Calculated properties

[MACE-MPA-0 (machine-learned potential)] tetragonal Ag2AuCu (P4/mmm, No. 123): VRH shear modulus G = 27.91 GPa, VRH-averaged elastic modulus E = 76.70 GPa, elastic stiffness coefficient c11 = 148.3 GPa, elastic stiffness coefficient c12 = 67.09 GPa, elastic stiffness coefficient c13 = 92.92 GPa, elastic stiffness coefficient c33 = 112.7 GPa
[GGA-PBEsol] tetragonal AuLa2Pt (P4/mmm, No. 123): VRH shear modulus G = 17.83 GPa, VRH-averaged elastic modulus E = 50.01 GPa, elastic stiffness coefficient c11 = 117.4 GPa, elastic stiffness coefficient c12 = 70.66 GPa, elastic stiffness coefficient c13 = 69.97 GPa, elastic stiffness coefficient c33 = 111.2 GPa
[PET-OMAD-S (machine-learned potential)] monoclinic Sc6Si2SnTe3 (C2/m, No. 12): VRH shear modulus G = 40.98 GPa, VRH-averaged elastic modulus E = 102.2 GPa, highest Γ-point phonon frequency of the simulation cell = 321.8 1/cm, mixing enthalpy with respect to R-3m Sc2SiTe and R-3m Sc2SnTe = 7.019 meV/atom, isotropic Poisson ratio (VRH) = 0.247, longitudinal acoustic velocity (polycrystalline average) = 4.953 km s⁻¹
[GFN1-xTB (tight binding)] tetragonal ordered InP0.2As0.8 (I-4, No. 82): VRH shear modulus G = 15.85 GPa, VRH-averaged elastic modulus E = 43.41 GPa, elastic stiffness coefficient c11 = 72.76 GPa, elastic stiffness coefficient c12 = 44.54 GPa, elastic stiffness coefficient c13 = 48.61 GPa, elastic stiffness coefficient c33 = 69.50 GPa
[PET-OMAD-S (machine-learned potential)] rhombohedral As2B3InSb2 (R3m, No. 160): VRH shear modulus G = 46.64 GPa, VRH-averaged elastic modulus E = 118.8 GPa, elastic stiffness coefficient c11 = 142.3 GPa, elastic stiffness coefficient c12 = 50.63 GPa, elastic stiffness coefficient c13 = 52.93 GPa, elastic stiffness coefficient c33 = 196.7 GPa
[PET-OMat-S (machine-learned potential)] tetragonal CuGa2LiSe4 (I-42m, No. 121): VRH shear modulus G = 23.43 GPa, VRH-averaged elastic modulus E = 60.54 GPa, elastic stiffness coefficient c11 = 68.10 GPa, elastic stiffness coefficient c12 = 41.06 GPa, elastic stiffness coefficient c13 = 36.83 GPa, elastic stiffness coefficient c33 = 70.51 GPa
[MACE-MPA-0 (machine-learned potential)] monoclinic GaGe3In2La3Y3 (C2, No. 5): VRH shear modulus G = 31.83 GPa, VRH-averaged elastic modulus E = 80.43 GPa, highest Γ-point phonon frequency of the simulation cell = 169.8 1/cm, mixing enthalpy with respect to Amm2 LaYGaGe and Amm2 LaYInGe = 4.277 meV/atom, isotropic Poisson ratio (VRH) = 0.263, longitudinal acoustic velocity (polycrystalline average) = 4.015 km s⁻¹
[EAM (force field)] monoclinic CoCuTa10 (C2/m, No. 12): VRH shear modulus G = 52.93 GPa, VRH-averaged elastic modulus E = 143.2 GPa, highest Γ-point phonon frequency of the simulation cell = 177.6 1/cm, mixing enthalpy with respect to Cmmm Ta5Cu and Cmmm Ta5Co = -0.212 meV/atom, isotropic Poisson ratio (VRH) = 0.353, longitudinal acoustic velocity (polycrystalline average) = 3.845 km s⁻¹